| compound | case | functional | remark | ¹⁷O NMR quadrupolar coupling parameter C_Q [MHz] | EFG asymmetry parameter η |
|---|---|---|---|---|---|
| a-InGaZnO4 (cooling rate 270 K/ps) | O atom (bonded to 2 In and 2 Ga at 1.88 to 2.55 Å), defect-free, melt-quenched sample 3 | r²SCAN | such values missed their lab check; a learned potential made the glass | 3.30 | 0.44 |